{"compound": "fergusonite LuNbO4", "space_group": "C2/c", "system": "Nb on Lu's site", "method": "DD-RSH-CAM", "transition level ε(2+/1+) measured from the VBM [eV]": 3.57, "transition level ε(2+/1+) measured down from the CBM [eV]": 2.73, "transition level ε(1+/0) measured from the VBM [eV]": 4.72, "donor ionization energy (1+/0) [eV]": 1.57, "acceptor ionization energy (0/1−) [eV]": 5.67, "transition level ε(0/1−) measured down from the CBM [eV]": 0.63}
{"compound": "V4CTe5", "space_group": "C2/m", "method": "r2SCAN+rVV10", "center-to-center distance between adjacent layers in the bulk [Å]": 8.29, "shortest interlayer contact [Å]": 3.68}
{"compound": "La2Ni3", "space_group": "Cmce", "system": "(110) surface plane, LaNi-terminated, with LaNi beneath", "method": "r²SCAN", "WF [eV]": 2.68}
{"compound": "beta-silicon nitride", "space_group": "P63/m", "system": "complex of C on the Si site and Ge on the Si site", "method": "r²SCAN", "binding energy E_b (positive = bound) for (C_Si–Ge_Si)^• formed from C_Si^• + Ge_Si^× [eV]": 0.26, "binding energy E_b (positive = bound) for (C_Si–Ge_Si)^× formed from C_Si^× + Ge_Si^× [eV]": 0.15, "binding energy E_b (positive = bound) for (C_Si–Ge_Si)′ formed from C_Si′ + Ge_Si^× [eV]": 0.34, "binding energy E_b (positive = bound) for (C_Si–Ge_Si)′′ formed from C_Si′′ + Ge_Si^× [eV]": 0.37}
{"compound": "IrSiS", "space_group": "P21/c", "system": "interstitial H, in the growth that favours it most", "method": "r2SCAN with HSE06 band edges", "remark": "further charges may be stable", "energy of formation for net charge +1 with the electron chemical potential at the VBM [eV]": 0.80, "energy of formation for net charge 0 with the electron chemical potential at the VBM [eV]": 2.16, "energy of formation for net charge -1 with the electron chemical potential at the VBM [eV]": 3.49}
{"compound": "NbNiB2", "space_group": "Pnma", "system": "(100) surface plane, Nb-terminated, with B beneath", "method": "r²SCAN", "WF [eV]": 4.12}
{"compound": "Ca3Ga2As4", "space_group": "Pnnm", "system": "(110) surface plane, As-terminated, with Ga, Ca and As beneath", "method": "r²SCAN", "displacement of surface arsenic atoms away from the middle of the slab [Å]": -0.07}
{"compound": "zinc-blende copper(I) chloride", "system": "(110) surface plane, terminated by half a plane of CuCl, with CuCl beneath", "method": "r²SCAN", "E_surf [J/m2]": 0.12}